At the DFT-r2SCAN level, a calcium-on-indium substitution in cubic In2O3 (+1 charge state, on the C2 indium site) shows an off-centre shift of calcium relative to the lattice site of 0.21 Å.